Relaxed structures from a DFT study of interstitial O near the interface of amorphous HfO2 on amorphous InGa3Zn2O8

They can include metastable forms and reference structures, such as a clean host or a free molecule. Learned potentials proposed many of the starting structures, and made any amorphous part.

A periodic cell (Ga60Hf80In20O321Zn40, charge +1, net moment 1 μB), relaxed in HSE06:
521
Lattice="11 11 0 -11 11 0 0 0 25.96" pbc="T T T"
O -4.803 8.422 0.031
O 6.249 8.424 0.02
Ga 0.874 4.856 0.14
Ga 0.872 15.852 0.163
O 0.642 1.343 0.387
O 0.648 12.34 0.412
Ga 1.787 9.402 0.544
Ga -9.199 9.38 0.565
O -6.788 10.962 0.643
O 4.297 10.991 0.661
O 4.498 16.736 0.745
O 4.479 5.848 0.786
Zn -6.49 12.876 0.765
O -0.713 5.862 0.889
O 0.391 8.193 0.865
O -7.58 8.45 0.908
O 3.396 8.484 0.913
O -0.721 16.877 0.94
O 0.448 19.146 0.861
Zn 4.777 12.889 0.996
In -1.243 2.455 1.096
In -1.203 13.427 1.14
O -3.171 9.803 1.269
O 7.731 9.989 1.281
O 1.794 5.539 1.644
O -3.831 5.841 1.7
Zn -3.542 11.62 1.682
Zn 7.309 11.868 1.685
O 1.818 16.522 1.652
O -3.769 16.893 1.691
Zn -3.92 7.921 1.769
Zn 7.083 8.041 1.779
In -1.12 9.709 1.82
In 9.802 9.814 1.82
O -9.937 10.393 1.963
O 1.098 10.387 1.98
Ga -6.507 9.75 2.073
Ga 4.494 9.79 2.092
Ga -9.619 12.301 2.146
O 6.23 13.617 2.145
O -5.233 13.938 2.137
Zn 5.682 15.564 2.071
Ga 0.433 6.773 2.238
Ga 1.433 12.285 2.156
O -7.871 13.047 2.169
O 3.179 13.011 2.207
Zn -5.362 16.014 2.229
Ga 0.539 17.808 2.25
O 0.584 3.032 2.399
O -1.958 7.698 2.4
O 0.64 14.016 2.411
O -2.005 18.81 2.363
O -2.099 3.731 2.549
In 3.368 6.838 2.476
O -1.578 11.795 2.489
O 9.377 11.863 2.469
O -4.1 13.41 2.457
Ga -2.061 16.703 2.528
In 3.475 17.746 2.469
Ga -2.137 5.615 2.568
O -1.889 14.819 2.614
Zn 2.584 3.873 2.703
Zn 2.6 14.827 2.718
O -5.784 8.066 2.864
O 5.197 8.079 2.864
O -5.202 11.046 2.902
O 5.78 11.052 2.977
O 1.639 7.852 3.141
O 1.758 18.876 3.12
O 4.136 4.984 3.415
O 4.198 15.882 3.381
O -0.423 5.768 3.54
O 3.367 10.143 3.513
O -7.632 10.165 3.477
Zn 7.555 13.876 3.63
O -0.376 16.887 3.57
Ga -9.473 9.664 3.736
Zn -6.995 11.999 3.684
Zn 4.071 12.007 3.726
Ga 1.534 9.647 3.755
Ga 0.1 15.106 3.834
Ga 0.131 4.056 3.896
O -0.679 9.578 3.977
O -0.692 20.648 3.972
O -9.809 11.768 4.096
O 1.181 11.751 4.112
Zn -2.811 13.985 4.117
O -2.826 6.028 4.33
O -2.806 17.072 4.308
Ga -4.26 10.676 4.423
In -1.965 7.932 4.524
Ga 6.753 10.666 4.465
In -0.879 11.653 4.531
In 10.096 11.785 4.512
In -1.941 18.98 4.508
O 1.862 4.254 4.588
O 1.83 15.257 4.581
Ga -5.546 7.891 4.713
Ga 5.421 7.931 4.718
O -3.902 8.911 4.658
O 7.089 8.899 4.674
O 3.404 6.933 4.914
O 8.031 11.97 4.94
O 3.452 17.869 4.887
O -0.771 2.953 5.048
O -2.934 11.944 4.973
O -0.881 14.009 5.013
O -4.333 14.623 5.064
O 6.599 14.561 5.104
Ga 3.386 5.094 5.199
O -7.285 12.984 5.25
Ga 3.402 16.03 5.168
O 3.687 12.964 5.291
Ga -3.805 5.185 5.584
O 1.604 9.324 5.613
Ga -3.808 16.267 5.577
O 1.611 20.289 5.58
O -5.095 6.461 5.726
O 5.856 6.478 5.712
O -5.141 11.238 5.929
O 5.872 11.25 5.97
In 1.921 12.24 6.04
In -9.076 12.307 6.019
Zn -5.89 13.942 6.118
Ga 2.751 19.007 6.118
Ga 2.75 8.056 6.175
Zn 5.063 13.914 6.187
O -6.439 8.695 6.315
O 4.566 8.719 6.345
O -1.281 7.899 6.473
O -1.272 18.922 6.464
O -0.188 0.338 6.566
O -0.192 11.314 6.579
Zn 0.02 9.294 6.738
Zn 0.026 20.333 6.696
Ga -0.564 3.407 6.813
O 4.077 4.535 6.827
Ga -3.587 12.045 6.787
Ga 7.451 12.116 6.764
Ga -0.562 14.414 6.801
O 4.056 15.533 6.836
Ga -6.272 10.381 7.079
Ga 4.747 10.403 7.116
O 1.053 2.667 7.321
O -3.066 5.183 7.294
O -0.469 5.152 7.301
O 1.038 13.647 7.295
O -3.062 16.213 7.282
O -0.466 16.157 7.282
Zn -5.359 7.242 7.423
Zn 5.645 7.265 7.426
O -7.974 11.028 7.369
O 3.03 11.008 7.407
O -4.677 13.32 7.546
O -1.918 2.332 7.582
Ga -1.891 6.61 7.639
O -1.903 13.338 7.582
O 6.317 13.322 7.583
Ga -1.88 17.634 7.628
O 2.027 7.444 7.739
O 2.042 18.43 7.708
O -2.684 10.749 7.789
O 8.304 10.768 7.781
O -3.604 7.645 8.231
O 7.398 7.663 8.219
Ga 9.908 11.649 8.199
Ga -1.096 11.663 8.205
Zn 0.908 5.901 8.306
Zn 0.92 16.901 8.276
O -5.207 10.415 8.553
O 5.782 10.405 8.611
In -3.322 3.607 8.697
O 0.413 9.801 8.683
In -3.316 14.61 8.67
O 0.416 20.812 8.665
Ga 4.208 4.672 8.765
Ga 4.192 15.671 8.774
O -6.463 6.666 8.894
O 4.537 6.662 8.889
Ga -3.563 9.41 8.852
Ga 7.448 9.424 8.852
Ga 2.204 10.337 8.921
Ga -8.794 10.357 8.887
Zn 1.774 2.668 9.032
Zn 1.764 13.662 9.013
O 3.756 13.875 9.147
O -0.809 6.896 9.228
Zn -5.54 12.545 9.166
Zn 5.47 12.543 9.193
O -7.229 13.881 9.151
O -0.8 17.901 9.214
Ga 2.846 18.4 9.443
Ga 2.846 7.39 9.469
O -4.99 15.642 9.547
O 2.367 5.464 9.604
O -7.54 9.19 9.563
O 3.457 9.176 9.598
O 5.994 15.638 9.56
O 2.368 16.464 9.591
Ga -0.283 8.691 10.031
O -9.046 11.788 9.967
O 1.938 11.786 9.97
O -1.105 11.994 10.034
O 9.905 11.993 10.03
Ga -0.271 19.697 10.015
O -2.063 9.323 10.126
O 8.948 9.324 10.12
O -3.832 13.06 10.079
O 7.174 13.059 10.107
In -4.689 6.638 10.194
In 6.317 6.643 10.191
O -2.14 15.163 10.436
O -2.145 4.164 10.456
O -4.592 8.842 10.466
O 6.425 8.833 10.476
O 1.335 7.825 10.615
O 1.346 18.833 10.6
Ga -1.456 5.869 10.697
Ga -6.152 9.883 10.685
Ga 4.869 9.888 10.683
Ga -1.448 16.868 10.677
O 1.116 3.154 10.766
O -6.175 11.699 10.754
O 4.816 11.707 10.773
O 1.113 14.155 10.751
Ga -2.705 11.944 11.007
Ga 8.314 11.94 11.015
Zn 0.474 11.447 11.137
Zn -10.513 11.451 11.131
O -2.868 6.864 11.169
In -7.678 12.997 11.205
In 3.304 13 11.2
O -2.858 17.859 11.159
Ga 1.84 4.807 11.413
Ga 1.839 15.81 11.399
Zn -3.75 14.483 11.561
Zn 7.255 14.475 11.586
O 3.53 4.015 11.698
O -0.032 5.325 11.703
Ga -3.064 8.817 11.671
Ga 7.952 8.81 11.671
O 3.529 15.019 11.69
O -0.029 16.328 11.688
O 0.095 20.6 11.844
O -5.912 6.665 11.875
O 5.088 6.666 11.869
O 0.084 9.597 11.852
In -0.709 3.145 12.049
In -0.715 14.145 12.033
O -3.325 10.695 12.198
O 7.696 10.688 12.203
O -6.489 9.363 12.39
O 4.533 9.375 12.394
Ga 4.727 5.051 12.53
Ga 1.135 8.03 12.501
O -2.63 13.104 12.491
O 8.381 13.098 12.506
Ga 4.724 16.049 12.532
Ga 1.139 19.034 12.491
O 0.006 1.288 12.822
O 2.106 6.314 12.825
O -0.004 12.292 12.823
O 2.107 17.319 12.816
O -8.169 11.952 12.923
O 2.818 11.952 12.922
O -4.78 15.102 12.976
O 6.223 15.111 12.987
Zn -5.308 8.051 13.19
Zn 5.7 8.053 13.188
O 1.277 3.716 13.348
O 1.279 14.721 13.333
O -0.406 7.404 13.418
O 7.605 8.243 13.358
O -3.405 8.255 13.36
O -0.404 18.408 13.405
Zn -0.608 10.415 13.468
Zn 10.394 10.413 13.462
Zn -7.551 10.219 13.631
Zn 3.453 10.223 13.624
O -1.291 4.196 13.823
O -1.29 15.197 13.808
Hf 0.253 5.517 13.882
Hf 0.252 16.521 13.867
Hf 1.581 1.937 14.107
O 2.113 8.612 14.054
Hf -3.581 11.796 14.085
Hf 7.426 11.795 14.091
Hf 1.574 12.947 14.101
O 2.109 19.612 14.055
O 4.301 5.237 14.374
O 4.297 16.234 14.375
Zn -2.075 7.477 14.519
Zn -2.075 18.466 14.522
Hf 3.185 6.92 14.708
O -2.072 10.675 14.722
O 8.934 10.673 14.725
O -5.26 13.012 14.716
O 5.741 13.018 14.72
Hf 3.18 17.919 14.705
O -6.076 7.927 14.968
O 4.928 7.93 14.966
Hf -5.268 15.003 15.047
O -10.463 10.777 15.056
O 0.529 10.772 15.063
Hf 5.732 15.007 15.054
O -4.868 10.606 15.268
O 6.131 10.608 15.268
O -2.515 13.124 15.33
O 8.488 13.122 15.339
O 1.667 5.676 15.37
O 1.661 16.676 15.36
O -7.703 10.577 15.528
O 3.299 10.575 15.524
O -7.949 13.437 15.502
O 3.042 13.44 15.5
O -3.674 5.039 15.614
O -0.915 5.933 15.628
O -3.676 16.041 15.592
O -0.921 16.937 15.612
O 0.43 2.169 15.77
Hf -1.862 4.078 15.819
O 0.42 13.171 15.763
Hf -1.867 15.08 15.803
O -3.032 7.881 16.148
Hf -1.052 11.835 16.102
Hf 9.956 11.835 16.103
Hf -6.386 11.966 16.116
Hf 4.608 11.971 16.11
Hf -9.426 9.444 16.154
Hf 1.579 9.444 16.152
O -3.038 18.878 16.153
Hf -4.827 8.842 16.419
Hf 6.172 8.848 16.421
O 2.717 7.672 16.596
O 2.713 18.669 16.595
O 0.005 8.096 16.716
O 0 19.093 16.711
O -5.582 14.94 17.037
O 5.408 14.94 17.043
O -0.034 4.096 17.063
Hf 0.684 6.186 17.082
O -0.044 15.1 17.053
Hf 0.677 17.183 17.072
Hf 1.843 2.971 17.156
Hf 1.83 13.969 17.153
O 5.49 7.174 17.549
O -0.899 10.371 17.501
O 10.115 10.366 17.494
O -5.504 7.171 17.556
O -5.035 12.2 17.611
O 5.947 12.191 17.611
O -2.548 4.256 17.737
Hf -1.861 8.476 17.74
O -2.554 15.266 17.718
Hf -1.862 19.478 17.739
Hf -4.147 5.597 17.813
Hf -4.15 16.609 17.801
O -1.456 1.817 17.881
O -6.059 9.702 17.9
O -3.513 9.667 17.895
O 4.948 9.696 17.912
O 7.493 9.679 17.895
O -8.843 10.07 17.897
O 2.16 10.072 17.896
O -1.468 12.826 17.878
O -7.487 12.855 17.887
O 3.496 12.854 17.885
O 2.184 4.812 18.011
O 2.172 15.812 18.005
Hf -7.309 8.063 18.426
Hf 3.693 8.068 18.429
O 1.073 1.758 18.568
O 1.05 12.754 18.562
O -2.751 6.823 18.683
O -2.758 17.833 18.684
Hf -5.709 13.824 18.802
Hf 5.275 13.814 18.798
Hf -0.93 3.629 18.91
O -0.234 5.739 18.921
Hf -0.945 14.638 18.899
O -0.245 16.749 18.91
O 1.667 7.492 18.985
O 1.665 18.498 18.988
Hf -4.588 10.916 19.193
Hf 6.407 10.914 19.205
Hf -0.915 11.417 19.244
Hf 10.077 11.398 19.246
Hf -8.312 11.476 19.308
Hf 2.674 11.479 19.314
O 6.103 15.722 19.439
O -4.918 15.753 19.424
O -0.86 8.401 19.543
O -0.864 19.42 19.545
O 3.844 6.434 19.662
O 3.839 17.422 19.654
O -4.08 13.09 19.813
O 6.912 13.07 19.795
Hf 1.788 5.601 19.916
Hf 1.781 16.609 19.91
O -6.357 11.916 19.984
O 4.626 11.918 19.984
O -7.723 9.396 20.082
O 3.277 9.403 20.084
O -2.635 10.79 20.093
O 8.363 10.787 20.107
O -10.216 10.773 20.178
O 0.78 10.759 20.171
O 0.753 3.871 20.324
O -2.112 4.507 20.305
O 0.732 14.887 20.32
O -2.137 15.511 20.279
O -1.108 2.054 20.444
Hf -1.534 6.491 20.447
O -6.791 14.419 20.44
O 4.185 14.424 20.424
Hf -1.539 17.489 20.442
Hf 0.97 8.748 20.495
O -1.125 13.068 20.456
Hf 0.966 19.755 20.502
O -4.862 9.719 20.888
O 6.143 9.73 20.917
O -8.604 12.561 21.138
O 2.361 12.581 21.132
Hf 4.747 5.314 21.159
Hf 4.733 16.305 21.168
O 0.416 6.771 21.273
O -2.945 7.664 21.324
Hf -3.394 14.254 21.293
Hf 7.576 14.26 21.264
O 0.406 17.777 21.267
O -2.938 18.671 21.332
Hf 0.59 2.242 21.503
Hf 0.566 13.284 21.528
O 2.674 5.578 21.739
O 2.658 16.584 21.736
Hf -6.617 9.019 21.845
Hf -2.914 9.616 21.767
Hf 8.101 9.62 21.794
Hf 4.379 9.041 21.861
O -0.746 9.442 21.914
O -0.732 20.457 21.925
O -4.373 4.902 21.987
O -5.717 7.157 21.992
O 5.287 7.167 22.018
Hf -6.762 12.979 21.986
Hf 4.209 12.995 21.985
O -4.37 15.898 21.99
O 2.294 8.426 22.121
O 2.283 19.421 22.128
O -1.875 5.734 22.541
O -6.732 10.936 22.523
O 4.247 10.958 22.523
O -4.763 13.13 22.531
O 6.219 13.151 22.506
O -1.877 16.703 22.503
O -2.303 2.778 22.892
Hf -3.788 6.671 22.947
O -2.291 13.778 22.934
O -6.765 14.939 22.901
O 4.231 14.957 22.889
Hf -3.774 17.677 22.947
O 0.513 3.427 23.106
Hf 1.649 6.763 23.055
O 0.487 14.455 23.135
Hf 1.628 17.756 23.059
O 0.441 0.915 23.231
O 0.411 11.934 23.235
O -3.92 8.726 23.413
O -2.368 10.739 23.449
O 7.143 8.722 23.461
O 8.666 10.741 23.474
Hf -0.351 10.14 23.7
Hf -0.336 21.136 23.727
Hf -1.294 4.298 23.793
Hf -1.322 15.336 23.848
O 0.39 8.217 23.969
O -6.763 8.872 23.993
O 4.245 8.928 24.016
O 3.174 12.713 24.015
O 0.346 19.198 23.969
O -7.808 12.672 24.052
O 3.103 6.346 24.411
Hf -3.873 13.18 24.419
Hf 7.104 13.233 24.399
O 3.079 17.324 24.409
O 0.305 5.781 24.462
O -5.227 5.961 24.473
O 5.771 5.966 24.497
Hf -7.079 10.797 24.535
O 0.297 16.785 24.503
Hf 3.942 10.87 24.554
Hf 1.289 2.152 24.663
Hf 4.153 4.5 24.745
O 6.096 11.331 24.699
Hf 1.276 13.15 24.677
O -2.568 17.692 24.749
O -2.62 6.816 24.777
O -4.893 11.285 24.755
Hf 4.131 15.463 24.765
O -2.958 4.005 24.958
O -9.087 10.286 24.95
O 1.932 10.347 24.963
O -2.99 14.961 24.998
Hf -3.507 9.844 25.078
Hf 7.497 9.94 25.111
Hf -0.808 7.354 25.339
Hf -6.409 7.426 25.365
Hf 4.609 7.477 25.373
O -1.4 9.419 25.405
O -5.575 14.006 25.415
O 5.431 14.018 25.41
Hf -0.813 18.362 25.382
O -0.314 3.492 25.507
O 2.349 3.813 25.465
O -0.329 14.495 25.543
O 2.326 14.804 25.471
O -1.403 20.422 25.476
Zn -3.756 5.525 25.785
Zn -3.768 16.507 25.791
O 8.228 12.379 25.89
O -2.76 12.376 25.955
